DFT results

amorphous oxide of indium and gallium, metal atomic ratio 2:1 was studied in r²SCAN (remark: a learned potential made the glass), where its percentage of O atoms with coordination number 3 equals 47 %, its percentage of O atoms with coordination number 4 equals 53 % and its percentage of O atoms with coordination number 5 equals 1 %.
the reaction Ru(tmm)(CO)2* → Ru(CO)2* + tmm* on Ru(10-15) (tmm: trimethylenemethane) was studied in RPBE//rev-vdW-DF2 (remark: this method puts whole depositions too far uphill), where its ΔE_rxn (species adsorbed separately) equals -0.44 eV.